We ran LDA on a HfSnO₄(100) slab (Cmmm) (6.7 Å thick film) and found that its ionization energy is 8.02 eV.
We ran PBEsol on a HfCu(110) slab (Pm-3m) (6.8 Å thick film) and found that its mean distance to the nearest neighbour is 2.710 Å, its distance between the film's outermost nuclei is 4.486 Å and its shortest distance between two atoms is 2.667 Å.
We ran PBE on the (100) surface of PbCd4Se5 (Imm2) (6.6 Å film) and found that its electron affinity is 3.92 eV.
When a sheet of HfZrS4 (P2/m) (1 layer) is calculated with optB88-vdW, the calculated smallest direct gap is 1.125 eV.
We ran r2SCAN on a substitutional bromine impurity at the sulfur site (site 2 of 4) in Mo₃VS₈ (P-6m2) (with 12.5% bromine) and found that its net spin moment of the cell is 0.000 μB and its largest spin moment on one atom is 0.001 μB.
When Ge₂Sb₂Se₂S₃ (Cm) is calculated with LDA (remark: doubtful: the cell and its end members may not have kept one structure), the energy of mixing from Ge2Sb2Se5 and Ge2Sb2S5 in the Cm structure is 4.960 meV/atom.
When a TiVGe₂Si₂(100) slab (C2) (8.3 Å thick film) is calculated with LDA, the work function is 4.51 eV.
We ran PBEsol on Co₄GeSi₃ (Amm2) and found that its net moment is 0.20 μB/atom.
When a CdSnS₂(110) slab (P4/mmm) (11.1 Å thick film) is calculated with PET-OMat-S (machine-learned potential), the surface energy is 0.12 J/m2.
We ran SCAN on AlInGa₆N₈ (P1) (remark: doubtful: it includes the strain energy of another functional's geometry) and found that its energy of mixing from InGa3N4 and AlGa3N4 in the Cm structure is 1.710 meV/atom.
When a PdPt₂Co₃O₆(010) slab (C2/m) (8.4 Å thick film) is calculated with PBEsol, the mean distance to the nearest neighbour is 1.887 Å, the distance between the film's outermost nuclei is 6.989 Å and the shortest distance between two atoms is 1.823 Å.
When In₃P₂As (P3m1) is calculated with GLLB-SC, the calculated smallest direct gap is 0.734 eV.